Crystal  Symmetry  Case  Functional  Result
Pd2AuCu3  P4/mmm, #123  -  HSE06  lowest optical phonon frequency at Γ (imaginary shown as negative) 85.70 cm⁻¹
Si3Ge2Sn  I-4m2  at 2 GPa  r²SCAN  lowest optical phonon frequency at Γ (imaginary shown as negative) 67.86 cm⁻¹; lattice thermal conductivity (κxx + κyy + κzz)/3 at 300 K 30.42 W/m·K; phonon thermal conductivity κph in the plane normal to c at 300 K 35.70 W/m·K; directionally averaged lattice thermal conductivity at 300 K without isotope scattering 33.98 W/m·K
Hf2Ti2O  P-3m1, #164  -  PBEsol  lowest optical phonon frequency at Γ (imaginary shown as negative) 74.20 cm⁻¹
LaAgMgCd4  P4/mmm, #123  -  r²SCAN  lowest optical phonon frequency at Γ (imaginary shown as negative) 22.69 cm⁻¹
Ca2Rh3As  R-3m, #166  -  HSE06  lowest optical phonon frequency at Γ (imaginary shown as negative) 96.70 cm⁻¹
Na2AgBi  Cmcm, #63  -  PBEsol  lowest optical phonon frequency at Γ (imaginary shown as negative) 42.49 cm⁻¹; lattice thermal conductivity (κxx + κyy + κzz)/3 at 300 K 0.950 W/m·K; directionally averaged lattice thermal conductivity at 300 K without isotope scattering 0.950 W/m·K
MgNi2Zn3  P6/mmm  -  PBEsol  lowest optical phonon frequency at Γ (imaginary shown as negative) 37.18 cm⁻¹
eta-AuSn4  Ccce, #68  [001] axis strained uniaxially by +1.6%  PET-OMat-S (machine-learned potential)  lowest optical phonon frequency at Γ (imaginary shown as negative) 25.81 cm⁻¹
Ca2Ag2Al  Immm, #71  -  PBEsol  lowest optical phonon frequency at Γ (imaginary shown as negative) 86.22 cm⁻¹
NaBa2TaO5  Immm, #71  -  PBEsol  lowest optical phonon frequency at Γ (imaginary shown as negative) -112.6 cm⁻¹; mean clamped-ion dielectric constant 4.186; static refractive index n(0) averaged over directions 2.046
InAl2PAs2  Immm  -  LDA  lowest optical phonon frequency at Γ (imaginary shown as negative) 85.93 cm⁻¹
OsPdAs  F-43m, #216  -  r²SCAN  lowest optical phonon frequency at Γ (imaginary shown as negative) 190.1 cm⁻¹
Ta7In  Fm-3m, #225  -  PET-MAD-S 1.6 (machine-learned potential)  lowest optical phonon frequency at Γ (imaginary shown as negative) 68.17 cm⁻¹
Ta2Zr2GeSi  P4mm, #99  -  PET-OMat-S (machine-learned potential)  lowest optical phonon frequency at Γ (imaginary shown as negative) 64.41 cm⁻¹
CdHgZn2Se4  I-4, #82  -  Stillinger-Weber (force field)  lowest optical phonon frequency at Γ (imaginary shown as negative) 87.21 cm⁻¹
BaSnBiTaO6  Cm, #8  -  r²SCAN  lowest optical phonon frequency at Γ (imaginary shown as negative) 72.60 cm⁻¹